BrClSn (Cmmm, #65)
functional: r2SCAN meta-GGA
density: 3.804 g/cm³
mean distance to the nearest neighbour: 2.884 Å
lattice constant a: 9.375 Å
lattice constant b: 10.03 Å
lattice constant c: 4.347 Å
mean distance from the Sn site to its 6 nearest neighbours: 2.914 Å

Co3Cu4Nb3 (P3m1, #156)
functional: DFT (PBEsol)
density: 8.934 g/cm³
mean distance to the nearest neighbour: 2.541 Å
lattice constant a: 2.649 Å
lattice constant c: 21.71 Å
mean distance from the Nb site to its 12 nearest neighbours: 2.712 Å

BaCaO6Ti2 (Pmm2, #25)
functional: HSE06 hybrid DFT
density: 5.030 g/cm³
mean distance to the nearest neighbour: 2.011 Å
lattice constant a: 3.879 Å
lattice constant b: 5.573 Å
lattice constant c: 5.637 Å
mean distance from the Ca site to its 12 nearest neighbours: 2.777 Å

Bi2CdS4 (R-3m, #166)
functional: r2SCAN+D3(BJ)
density: 6.432 g/cm³
mean distance to the nearest neighbour: 2.719 Å
lattice constant a: 3.982 Å
lattice constant c: 37.15 Å
mean distance from the Cd site to its 6 nearest neighbours: 2.731 Å

InN4Sc2Y (Pmmm, #47)
functional: r2SCAN meta-GGA
density: 5.750 g/cm³
mean distance to the nearest neighbour: 2.307 Å
lattice constant a: 3.296 Å
lattice constant b: 4.701 Å
lattice constant c: 6.518 Å
mean distance from the In site to its 6 nearest neighbours: 2.316 Å

V2Ti2O7 (Fd-3m)
functional: HSE06 hybrid DFT
density: 4.645 g/cm³
mean distance to the nearest neighbour: 1.962 Å
lattice constant a: 9.603 Å
mean distance from the V site to its 8 nearest neighbours: 2.222 Å

CuHfN2 (I41/amd, #141)
functional: r2SCAN meta-GGA
density: 9.893 g/cm³
mean distance to the nearest neighbour: 2.125 Å
lattice constant a: 4.207 Å
lattice constant c: 10.24 Å
mean distance from the Cu site to its 6 nearest neighbours: 2.371 Å

Co5Zr (P6/mmm, #191)
functional: DFT (PBEsol)
density: 8.611 g/cm³
mean distance to the nearest neighbour: 2.416 Å
lattice constant a: 4.688 Å
lattice constant c: 3.909 Å
shortest distance from Co to another atom: 2.344 Å

Ag2Ba2SSe4Sn (Cm, #8)
functional: DFT (PBEsol)
density: 6.226 g/cm³
mean distance to the nearest neighbour: 2.753 Å
lattice constant a: 12.93 Å
lattice constant b: 4.203 Å
lattice constant c: 10.69 Å
β of the conventional cell: 118.4 °

FeLu3MnO14Sb3 (R-3m, #166)
functional: r2SCAN meta-GGA
remark: not the ground state
density: 7.653 g/cm³
mean distance to the nearest neighbour: 2.016 Å
lattice constant a: 7.340 Å
lattice constant c: 17.09 Å
mean distance from the Lu site to its 8 nearest neighbours: 2.398 Å

Cu4GeSb3 (Pm-3m, #221)
functional: DFT (PBEsol)
density: 7.862 g/cm³
mean distance to the nearest neighbour: 2.634 Å
lattice constant a: 5.268 Å
mean distance from the Cu site to its 6 nearest neighbours: 2.634 Å

CdPbSn2Te4 (Imma, #74)
functional: r2SCAN meta-GGA
density: 6.943 g/cm³
mean distance to the nearest neighbour: 3.144 Å
lattice constant a: 8.945 Å
lattice constant b: 9.004 Å
lattice constant c: 12.68 Å
mean distance from the Te site to its 6 nearest neighbours: 3.173 Å

Mn4CoGa (C2/m)
functional: DFT (PBEsol)
remark: doubtful
density: 8.576 g/cm³
mean distance to the nearest neighbour: 2.403 Å
lattice constant a: 7.972 Å
lattice constant b: 3.621 Å
lattice constant c: 4.974 Å
β of the conventional cell: 110.0 °

BRu6ScTi (P4/nmm, #129)
functional: r2SCAN meta-GGA
density: 9.465 g/cm³
mean distance to the nearest neighbour: 2.240 Å
lattice constant a: 5.593 Å
lattice constant c: 7.963 Å

AlIn2N4Y (P4/mmm, #123)
functional: r2SCAN meta-GGA
density: 6.732 g/cm³
mean distance to the nearest neighbour: 2.311 Å
lattice constant a: 4.621 Å
lattice constant c: 4.638 Å
mean distance from the Y site to its 6 nearest neighbours: 2.313 Å

SSe5TiV2 (P3m1, #156)
functional: r2SCAN+rVV10
density: 5.165 g/cm³
mean distance to the nearest neighbour: 2.484 Å
lattice constant a: 3.437 Å
lattice constant c: 18.12 Å
mean distance from the V site to its 6 nearest neighbours: 2.476 Å